Formula & Symmetry & System & Theory & Atomic spin population (Voronoi partitioning) [electrons] \\
\hline
monoclinic HfO2 & P21/c & vanadium (V, which isn't a vacancy) on Hf's site, charge -1, spin 1, about C1 symmetry, nucleus: Hf with 7 O at 2.07 to 2.26 Å, 3.39 Å from the atom with the most spin, mean of 2 alike & r2SCAN on HSE06 geometries & 0.002 \\